germanium (Ge), substitutional Ir | HSE06 | nearest-neighbor Ir-Ge distance (charge state 0): 2.38 Å | off-center distance of the Ir dopant, charge state 0: 0.06 Å | nearest-neighbor Ir-Ge distance (charge state -1): 2.33 Å | off-center distance of the Ir dopant, charge state -1: 0.26 Å